Computed values

According to AMSET without the carriers' screening of phonons (r2SCAN's bands fitted to HSE06's, with spin-orbit coupling), Sn3LaNaTe5 (space group R3m) (temperature: 600, bands: hse06, carriers: electrons, doping: 19) has a Seebeck coefficient calculated with AMSET at 600 K and an electron concentration of 10¹⁹ cm⁻³ of -410 uV/K, a (S²σ)_max (n-type, T = 600 K, AMSET) of 11.0 μW/(cm K²), a (S²σ)_max along the best-performing axis (n-type, T = 600 K, AMSET) of 16.5 μW/(cm K²), a thermoelectric power factor (PF) anisotropy ratio, best/worst axis, with electron doping optimised for the best axis (AMSET, T = 600 K) of 141.5 and a peak dimensionless figure of merit for electron carriers at 600 K with an assumed phonon thermal conductivity κph of 0.49.
At the r²SCAN level, Co3Mn (space group Cmcm) shows a rigidity modulus of 105 GPa and a Young's modulus E of 265 GPa.